Calculated properties

BaNiRhGe2 (I-4m2) was studied in r2SCAN, where its density equals 7.047 g/cm³, its mean distance to the nearest neighbour equals 2.602 Å, its lattice constant a equals 4.004 Å, its lattice constant c equals 13.06 Å and its mean distance from the Ni site to its 4 nearest neighbours equals 2.392 Å. Within r2SCAN, O$_{4}$SbV (I4$_{1}$/amd) is found to have a density of 4.854 g/cm³, a mean distance to the nearest neighbour of 1.814 Å, a lattice constant a of 7.128 Å, a lattice constant c of 6.375 Å and a mean distance from the Sb site to its 8 nearest neighbours of 2.383 Å. When O4SbV (P42/mnm) is measured, the density is 5980 kg/m³. CsMgAuSe2 (Cmme) was studied in r2SCAN, where its density equals 5.626 g/cm³, its mean distance to the nearest neighbour equals 2.725 Å, its lattice constant a equals 6.587 Å, its lattice constant b equals 14.60 Å, its lattice constant c equals 6.285 Å and its mean distance from Se to its 3 nearest neighbours equals 2.554 Å. Within PBEsol, Au$_{2}$OS$_{3}$Y$_{2}$ (Pm) is found to have a density of 6.810 g/cm³, a lattice constant a of 5.889 Å, a lattice constant b of 3.797 Å, a lattice constant c of 7.464 Å and a β of the conventional cell of 92.56 °. Within r2SCAN, SrNiAuAg (R3m) is found to have a density of 8.286 g/cm³, a mean distance to the nearest neighbour of 2.686 Å, a lattice constant a of 4.496 Å, a lattice constant c of 15.49 Å and a mean distance from the Ag site to its 6 nearest neighbours of 2.651 Å. Within r2SCAN, Mo$_{2}$TaTi (F$\bar{4}$3m) is found to have a density of 10.77 g/cm³, a mean distance to the nearest neighbour of 2.761 Å, a lattice constant a of 6.377 Å and a mean distance from the Mo site to its 8 nearest neighbours of 2.761 Å. CuInS$_{2}$ (P3m1) was studied in r2SCAN, where its density equals 4.729 g/cm³, its mean distance to the nearest neighbour equals 2.347 Å, its lattice constant a equals 3.905 Å, its lattice constant c equals 6.449 Å and its shortest distance from Cu to another atom equals 2.310 Å. Experimentally, CuInS2 (roquesite, I-42d) has a density of 4.78 g/cm³ (calculated from cell, X-ray cell). Within r2SCAN, Mo$_{3}$Nb$_{4}$Ti$_{2}$ (P$\bar{3}$m1) is found to have a density of 8.318 g/cm³, a mean distance to the nearest neighbour of 2.720 Å, a lattice constant a of 4.591 Å, a lattice constant c of 8.260 Å and a mean distance from the Ti site to its 8 nearest neighbours of 2.797 Å.